| Crystal | Case | Theory | Remark | Reaction energy with each species adsorbed separately [eV] |
|---|---|---|---|---|
| the reaction Al(N(CH3)2)(Me-amd)* → Al(Me-amd)* + N(CH3)2* on Al/Cu-terminated η2-CuAl(001) (axes b < c < a) | Me-amd: N,N'-dimethylacetamidinate | RPBE//rev-vdW-DF2 | this method puts whole depositions too far uphill | 0.68 |